{"formula": "Co2Sm2Ge", "sg": "Fdd2", "xc": "GGA-PBE", "volume per atom [A^3/atom]": 19}
{"formula": "Hf2Li6O7", "sg": "C2/c", "case": "+3% (001) biaxial strain", "xc": "PET-OMat-S (machine-learned potential)", "elastic strain energy [meV atom⁻¹]": 14.60, "direction-averaged in-plane stress σip (positive for tension) [GPa]": 7.123}